Task: estimate the GGA-PBEsol result for cubic Na<sub>4</sub>Br<sub>3</sub>Cl [#221] (at a pressure of 1 GPa).
Answer: lowest zone-center optical phonon frequency (negative if imaginary) 53.07 cm-1, ε<sub>∞</sub> (isotropic average) 2.885, n<sub>∞</sub> (orientational average) 1.699 and Δn (n<sub>e</sub> − n<sub>o</sub>) 0.000

Task: estimate the vdW-DF-cx result for PtTe2 [P-3m1] (on the lattice of VTe2).
Answer: density of states within about 0.2 eV of the Fermi energy 0.660 states/eV per atom

Task: estimate the SevenNet-l3i5 (machine-learned potential) result for hexagonal DyFeCo<sub>4</sub> [#187] (biaxial ε<sub>∥</sub> = +1%, (0001) plane).
Answer: elastic strain energy 1.617 meV atom⁻¹ and mean in-plane stress σ<sub>∥</sub> (positive = tensile) 1.848 GPa

Q: What does GGA-PBEsol give for Sc2GaAlO6 [R3]?
A: The lowest zone-center optical phonon frequency (negative if imaginary) is 196.4 cm-1, the ε<sub>∞</sub> (isotropic average) is 4.428, the n<sub>∞</sub> (orientational average) is 2.104 and the Δn (n<sub>e</sub> − n<sub>o</sub>) is -0.067.

Q: What does r²SCAN give for monoclinic RuCoSi<sub>2</sub> [#4] (biaxial ε<sub>∥</sub> = -3%, (001) plane)?
A: The density of states within about 0.2 eV of the Fermi energy is 0.660 states/eV per atom.

Q: What does HSE06@PBE give for cubic ZnCd<sub>3</sub>S<sub>4</sub> [#215] (chemically ordered, P-43m)?
A: The calculated band gap is 2.12 eV.

Task: estimate the r²SCAN result for wurtzite SnC (remark: doubtful: it includes the strain energy of another functional's geometry).
Answer: heat of formation 0.68 eV per atom

Task: estimate the DFT-LDA result for an ultrathin sheet of SnTaVS<sub>6</sub>.
Answer: E<sub>vac</sub> − E<sub>F</sub> 5.71 eV

Task: estimate the PET-OMat-S (machine-learned potential) result for Al5P2As3 [R3m] (+1% biaxial strain in the (0001) plane).
Answer: volume per atom 22.8 Å3/atom

Task: estimate the GGA-PBE result for trigonal Se [#152] (remark: doubtful: it relaxed to a cell whose proportions differ from the given one's by over 8%).
Answer: elastic-constant Debye temperature T<sub>D</sub> 128.1 K
When it is measured, the Debye temperature is 150 K (hexagonal, low-temperature value).

Q: What does MACE-MPA-0+D3(BJ) (machine-learned potential) give for In2PAs [P-4m2]?
A: The lowest zone-center optical phonon frequency (negative if imaginary) is 61.74 cm-1.

Q: What does GGA-PBEsol give for LaMn3Si2 [P6/mmm] (spins ferromagnetic)?
A: The density of states within about 0.4 eV of the Fermi energy is 0.907 states/eV per atom, the spin polarization around the Fermi energy is -30.79 % and the largest on-site spin moment is 1.880 μ_B.

Q: What does PET-OMat-S (machine-learned potential) give for monoclinic Co<sub>10</sub>Pt<sub>5</sub>Ni [#6]?
A: The volume per atom is 12.5 Å3/atom.

Task: estimate the PET-MAD-S 1.6 (machine-learned potential) result for Sn2GePb [Pmm2].
Answer: shear modulus (VRH average) 18.08 GPa, Hill Young's modulus E<sub>H</sub> 47.37 GPa, polycrystalline Poisson's ratio ν (Hill average) 0.310, longitudinal sound velocity v<sub>l</sub> (polycrystalline) 3.221 km s⁻¹, speed of sound (shear waves, polycrystal) 1.689 km s⁻¹ and elastic-constant Debye temperature T<sub>D</sub> 173.8 K

Q: What does PET-OMAD-S (machine-learned potential) give for KNO<sub>3</sub>-IV (biaxial ε<sub>∥</sub> = +3%, (001) plane)?
A: The elastic strain energy is 2.287 meV atom⁻¹ and the mean in-plane stress σ<sub>∥</sub> (positive = tensile) is 0.733 GPa.

Q: What does PET-OMat-S (machine-learned potential) give for orthorhombic FePtNi<sub>6</sub> [#63] (biaxial ε<sub>∥</sub> = +0.75%, (010) plane)?
A: The elastic strain energy is 1.465 meV atom⁻¹ and the mean in-plane stress σ<sub>∥</sub> (positive = tensile) is 2.688 GPa.